Calculated properties

Q: What does rev-vdW-DF2 give for H loss from N(CH₃)₂* to give CH₃NCH₂* and H* on Si-terminated C49-TiSi₂(021) (a axis shortest, b axis longest) (remark: not checked against measurements)?
A: The ΔrE for separately adsorbed species is 0.35 eV.

Task: estimate the r2SCAN+rVV10//rev-vdW-DF2 result for the reaction SiCl3* → SiCl2* + Cl* on Si-terminated hexagonal MoSi2(10-11) (remark: not checked against measurements).
Answer: ΔrE for separately adsorbed species -0.97 eV

Q: What does r2SCAN+rVV10//rev-vdW-DF2 give for SiHCl₂(ads) → SiHCl(ads) + Cl(ads) on Si-terminated tetragonal WSi₂(112) (remark: not checked against measurements)?
A: The ΔrE for separately adsorbed species is -0.52 eV.

Task: estimate the RPBE//rev-vdW-DF2 result for *Rh(C₂H₄) → *Rh + *C₂H₄ on Rh(111) (remark: this method puts whole depositions too far uphill).
Answer: ΔrE for separately adsorbed species 0.61 eV

Task: estimate the r2SCAN+rVV10 result for the reaction F* + H* → HF(g) (recombinative desorption) at two bonded surface atoms (Ge-F and Ge-H) on otherwise H-covered Si(110) (1.25 nm² cell) (remark: not checked against measurements).
Answer: ΔE_rxn (separated products) 1.92 eV, energy change of reaction up to the adsorbed products 1.66 eV and ΔE_des of the gaseous product 0.26 eV

Task: estimate the r2SCAN+rVV10//rev-vdW-DF2 result for NH₃(ads) → NH₂(ads) + H(ads) on acetylacetonate-covered Ir(111) (3.1 ligands/nm²) (1.61 nm² cell, acac: acetylacetonate) (remark: not checked against measurements; the layer rearranges into a higher form than its reference, and a lower one may exist; the layer rearranges into a lower form than its reference; the layer has a lower arrangement that the search missed; the search may have missed a lower arrangement of the layer).
Answer: ΔrE for separately adsorbed species 0.76 eV

Task: estimate the RPBE//rev-vdW-DF2 result for ring opening of adsorbed cyclo[CCHCHCHCH] to CHCHCHCCH* on Ru(10-11) (remark: not checked against measurements).
Answer: ΔrE for separately adsorbed species -0.42 eV

Q: What does rev-vdW-DF2//r2SCAN+rVV10 give for the reaction [C5H7O2]* + Mo(CO)6 → [C5H7O2]Mo(CO)5* + CO at a full inhibitor layer of acetylacetone (enol) (bound by Hacac → C5H7O2* + ½ H2; 3.3 per nm²), less one molecule per cell, on clean Mo(110) (simulation cell cross-section 1.54 nm²) (remark: not checked against measurements; other bonds change too)?
A: The ΔE_rxn (separated reactants → adsorbed products) is -1.29 eV and the ΔE, separated reactants → separated products is -1.38 eV.

Q: What does ωB97M-V//r2SCAN+rVV10 give for the ligand transfer F* + Si(CH3)4 → CH3* + SiF(CH3)3, which hands CH3 to a top Ga atom (originally bonded to 3 F and 2 O) on fluorinated β-Ga2O3(010), with 11.6 F per nm² (1.37 nm² cell) (remark: not checked against measurements; the product has a lower form; the surface is metastable, as it has a lower form)?
A: The E_rxn, isolated reactants to isolated products is 0.05 eV and the energy change on desorption of the gaseous product is 1.57 eV.

Task: estimate the r2SCAN+rVV10//rev-vdW-DF2 result for the reaction Al(CH3)2F* → Al(CH3)2* + F* on Al-terminated RuAl(100) (remark: this method puts whole depositions too far uphill).
Answer: ΔrE for separately adsorbed species 1.01 eV

Task: estimate the optB88-vdW//rev-vdW-DF2 result for the surface reaction TiHNF(ads) → TiHF(ads) + N(ads) on TiN(100) with mixed N/Ti termination (remark: this method puts whole depositions too far uphill).
Answer: ΔrE for separately adsorbed species 2.87 eV

Q: What does r2SCAN+rVV10//rev-vdW-DF2 give for the fragmentation of adsorbed Ta(CO)₂ into Ta(CO) and CO adspecies on Si-terminated TaSi₂(10-12) (remark: this method puts whole depositions too far uphill; the surface itself rearranges)?
A: The ΔrE for separately adsorbed species is -0.28 eV.

Q: What does r2SCAN+rVV10//rev-vdW-DF2 give for the reaction Mo((CH3)3CN)2(N(CH3)2)2* → Mo((CH3)3CN)2(CH3NCH2)(N(CH3)2)* + H* on Mo/N-terminated β-Mo2N(001) (remark: this method puts whole depositions too far uphill; the program warned about an electronic state)?
A: The ΔrE for separately adsorbed species is -0.10 eV.

Task: estimate the r2SCAN+rVV10 result for the reaction O-H* + O-WF5* → (O)2WF4* + HF (later ligand exchange; following O-H* + WF6 → O-WF5* + HF; the grafted W is bonded to one O of the surface) on OH-covered a-SiO₂ with 4.1 OH nm⁻² (periodic surface cell, 1.45 nm²) (remark: not checked against measurements; one patch of a glass that a learned potential made).
Answer: ΔE_rxn (separated products) 0.79 eV, ΔE_rxn (separated products, best site found) 0.72 eV, energy change of reaction up to the adsorbed products 0.37 eV and ΔE_des of the gaseous product 0.42 eV

Q: What does optB88-vdW//rev-vdW-DF2 give for the surface reaction Al(CH₃)BrCl(a) → AlBrCl(a) + CH₃(a) over Al-terminated TiAl(110) (γ phase) (remark: this method puts whole depositions too far uphill)?
A: The ΔrE for separately adsorbed species is 0.30 eV.

Task: estimate the r2SCAN+rVV10 result for the reaction MoCl5 → MoCl4* + Cl* at a full inhibitor layer of dichlorodimethylsilane (bound by SiMe2Cl2 → SiC2H6* + 2 Cl*; 2.0 per nm²), less one molecule per cell, on clean W(110) (simulation cell cross-section 1.48 nm²) (remark: not checked against measurements; the inhibitors move aside, over an unknown barrier).
Answer: ΔE_rxn (separated reactants → adsorbed products) -6.39 eV